Simulation summary

bare Ru(0001) slab, bis(ethylcyclopentadienyl)ruthenium adsorbed on a full inhibitor layer of 1-hexene (bound by BuCHCH2 → C6H11* + ½ H2; 4.4 per nm²), supercell area of 1.57 nm² by transition-state theory on r²SCAN+rVV10 (remark: not checked against measurements; with estimated vibrations) -> Ea(molecular desorption, 250 °C) in the Arrhenius rate law 0.57 eV, log10 of the prefactor of molecular desorption in s⁻¹ at 250 °C 18.2, 150 °C rate constant for desorption as the intact molecule, as log10(k/s⁻¹) 11.4, 250 °C rate constant for desorption as the intact molecule, as log10(k/s⁻¹) 12.7
bare Cu(111) slab, reaction Mo(PhEt)2 → C16H19Mo* + H* (by C-H scission; Mo(PhEt)2 = bis(ethylbenzene)molybdenum), supercell area of 1.48 nm² by rev-vdW-DF2//r²SCAN+rVV10 (remark: not checked against measurements; a structure isn't fully relaxed) -> final-state energy with products adsorbed, relative to reactants at infinite separation -1.12 eV
bare TiN(100), reaction Mo(cht)(CO)3 → C10H7MoO3* + H* (by C-H scission, on the surface's metal atoms; Mo(cht)(CO)3 = tricarbonyl(cycloheptatriene)molybdenum) at a full inhibitor layer of 3-hexyne (bound by hexyne → C6H9* + ½ H2; 2.8 per nm²), 1.78 nm² cell, gas at 10 Pa by transition-state theory on rev-vdW-DF2//r²SCAN+rVV10 (remark: not checked against measurements; a product has no bond to the surface, and might desorb; with estimated vibrations) -> log10 kr (reverse reaction, kr in s⁻¹) at 250 °C -0.7
bare W(110) slab, reaction Hf(NMe2)4 → Hf(NMe2)3* + NMe2* (Hf(NMe2)4 = tetrakis(dimethylamido)hafnium) at a full inhibitor layer of octylphosphonic acid (bound by OctPO3H2 → PC8H18O3* + ½ H2; 5.4 per nm²), less one molecule per cell,, in-plane cell area 1.48 nm², pressure of the gas 10 Pa by transition-state theory on r²SCAN+rVV10 (remark: not checked against measurements; a surface atom is drawn up, over an unknown barrier; from a constrained structure, not a true saddle; the inhibitors move aside, over an unknown barrier; the reference layer relaxed to a lower form; with estimated vibrations) -> log10 of the frequency factor for reaction of the adsorbed molecule in s⁻¹ at 250 °C 8.2, decadic logarithm of the rate coefficient in s⁻¹ for reaction out of the adsorbed state at 250 °C -87.8